Calculated properties

crystal	space group	system	method	remark	result
Cr2 Hf1 N4 Zr1	R3m	-	MACE-MPA-0 (machine-learned potential)	-	shear modulus (Hill average) 107.6 GPa; Young's modulus (Hill average) 278.4 GPa; elastic constant C11 373.1 GPa; elastic constant C12 162.8 GPa; elastic constant C13 151.5 GPa; elastic constant C33 347.0 GPa
As1 Bi2 La4 N2	C2/m	-	HSE06	doubtful: it includes the strain energy of another functional's geometry	formation energy -1.3 eV/atom
Al1 As1 S1 Si1	P3m1	two-dimensional (2D) nanosheet, 1 ML	HSEsol	doubtful	ionization energy 6.3 eV
CsNiBr3	P63/mmc	(11-20) surface, 11.1 Å film	HISS	-	net magnetic moment 0.4 μB/atom
Cu1 Rh1 Sb2 Sr1	P4/nmm	(100)-oriented surface, t_film = 9.1 Å	PBEsol	-	density of states within about 0.2 eV of the Fermi level 0.488 states/eV per atom
Ni4 P2 Sr1	Cmmm	-	WC	doubtful: it includes the strain energy of another functional's geometry	formation energy -0.6 eV/atom
Hf3 N8 Ti2 Zr3	Cm	neutral vacancy on the nitrogen sublattice (V_{N}) (next to 2 Ti and 4 Zr), 48-atom supercell	HSE06	-	density of states within about 0.4 eV of the Fermi level 0.307 states/eV per atom
Au2 Bi1 Cu2 Sn3	P3m1	(11-20)-oriented surface, t_film = 10.7 Å	HSE06	-	density of states within about 0.2 eV of the Fermi level 0.353 states/eV per atom
Si6 Ti3 V4 Zr3	Amm2	-	PBEsol	-	density of states within about 0.4 eV of the Fermi level 0.675 states/eV per atom
Al2 As4 B1 Ga1	R3m	-	PBEsol	-	computed gap between filled and empty levels 0.188 eV
Fe1 Sb2 Sc3 Ti3	P-62m	-	TPSS	-	net magnetic moment 0.3 μB/atom
Co4 Sn6 Y1	I-42m	(100)-oriented surface, t_film = 9.9 Å	PET-OMat-S (machine-learned potential)	-	surface energy 1.2 J/m2
As4 Cl1 Cu4 F19	P1	-	LDA	not the ground state	computed widest gap near the Fermi level 3.159 eV; computed gap between filled and empty levels 0.000 eV
In2 Se1 Te1	P-3m1	two-dimensional (2D) nanosheet, 2-layer	HSE06+D3	-	cleavage energy 0.2 J/m2
HfCuGeSi	P4/nmm	(101) surface, 10.3 Å film	TASK	-	density of states within about 0.2 eV of the Fermi level 0.335 states/eV per atom
Ge1 Hf2 Si3 Ta4	Amm2	-	PBEsol	-	volume 16 Å³/atom